Simulation summary

* orthorhombic iridium silicide (IrSi) (Pnma, no. 62), interstitial Cl, competing low-energy geometry with off-lattice host Si, Cl coordination: 2 Si + 3 Ir, d(Cl–nearest ideal Si site) = 0.74 Å: r²SCAN+rVV10 on rescaled r²SCAN geometries (remark: not checked against measurements; the small cell strains the interstitial, raising its energy) energy relative to r2SCAN's most stable site (Cl next to 1 Si and 3 Ir, host Si displaced off the lattice sites), without zero-point energy 0.07 eV
* orthorhombic molybdenum carbide (Mo2C) (Pbcn, no. 60), interstitial O, another low-energy site, O with 4 Mo and 3 C neighbors, 1.54 Å from the nearest ideal Mo lattice position: r2SCAN (remark: not checked against measurements; the lowest interstitial has a host atom off its site, which may take a high barrier to reach) ΔE vs. r2SCAN ground-state site (O coordinated by 4 Mo, off-site host C), excl. ZPE 0.11 eV
* hexagonal tantalum nitride (TaN) (P-62m, no. 189), interstitial S, other low-energy position, S in place of a host N pushed off-site, S neighbors Ta ×5 and N ×3, S offset 0.20 Å from the nearest regular N lattice site: RPBE on rescaled r²SCAN geometries (remark: not checked against measurements; the small cell strains the interstitial, raising its energy) E − E_ref (no ZPE, ref. = most stable site in r2SCAN, with S adjacent to 5 Ta + 6 N and host N moved off-lattice) 0.01 eV
* orthorhombic nickel silicide (Ni2Si) (Pnma, no. 62), interstitial B, another low-energy site, B coordinated by 6 Ni and 3 Si, 1.30 Å from the closest ideal Si lattice site: r2SCAN (remark: not checked against measurements) relative energy E_rel with respect to the site most favoured by r2SCAN (B with 5 Ni and 3 Si neighbours, no zero-point correction) 0.08 eV